Calculated properties

When AlRuVO$_{5}$ (space group P2$_{1}$/c) is calculated with r2SCAN+U, the theoretical smallest valence-to-conduction band separation at the same k-point is 0.26 eV.